Simulation summary

compound	space group	method	result
PbMnF6	Fm-3m	r2SCAN+U shifted to the HSE06 gap	direct optical absorption onset E_onset at 10 μm⁻¹ 3.97 eV; direct optical absorption coefficient α at λ = 589 nm 0.00 per μm; η_max of an ideal 0.5 μm thick solar cell (direct transitions only) 0.1 %
Cs2RbCeCl6	Fm-3m	r2SCAN+U shifted to the HSE06 gap	direct optical absorption onset E_onset at 10 μm⁻¹ 7.88 eV; direct optical absorption coefficient α at λ = 589 nm 0.00 per μm; η_max of an ideal 0.5 μm thick solar cell (direct transitions only) 0.0 %
Sr6TiO8	Fm-3m	r2SCAN shifted to the HSE06 gap	direct optical absorption onset E_onset at 10 μm⁻¹ 4.93 eV; direct optical absorption coefficient α at λ = 589 nm 0.00 per μm; η_max of an ideal 0.5 μm thick solar cell (direct transitions only) 0.0 %
Na6NiBr6Cl2	Fm-3m	r2SCAN+U+rVV10 shifted to the HSE06 gap	direct optical absorption onset E_onset at 10 μm⁻¹ 4.36 eV; direct optical absorption coefficient α at λ = 589 nm 0.00 per μm; η_max of an ideal 0.5 μm thick solar cell (direct transitions only) 0.0 %
murdochite-type Ni6MnO8	Fm-3m	r2SCAN+U shifted to the HSE06 gap	direct optical absorption onset E_onset at 10 μm⁻¹ 4.03 eV; direct optical absorption coefficient α at λ = 589 nm 0.00 per μm; η_max of an ideal 0.5 μm thick solar cell (direct transitions only) 0.5 %
Pu2Cl2F3	C2/m	r2SCAN shifted to the HSE06 gap	direct optical absorption onset E_onset at 10 μm⁻¹ 1.97 eV; η_max of an ideal 0.5 μm thick solar cell (direct transitions only) 23.6 %
C12H4Br4O2	P2_1/c	r2SCAN+rVV10 shifted to the HSE06 gap	direct optical absorption onset E_onset at 10 μm⁻¹ 1.67 eV; η_max of an ideal 0.5 μm thick solar cell (direct transitions only) 25.8 %
Fr2NaBiBr6	Fm-3m	r2SCAN shifted to the HSE06 gap with spin–orbit coupling	direct optical absorption onset E_onset at 10 μm⁻¹ 3.36 eV; direct optical absorption coefficient α at λ = 589 nm 0.00 per μm; η_max of an ideal 0.5 μm thick solar cell (direct transitions only) 1.8 %